First-principles data

[DFT (r2SCAN)] Mg2Zn2STe3 in Pmm2: static k value = 9.1
[DFT (r2SCAN)] Ti3NbRu in R3m: calculated density = 6.957 g/cm³, average nearest-neighbor distance = 2.647 Å, a-axis lattice constant = 4.479 Å, c lattice constant = 13.91 Å, average nearest-neighbor distance around Ti (CN = 4) = 2.715 Å, average nearest-neighbor distance around Nb (CN = 4) = 2.633 Å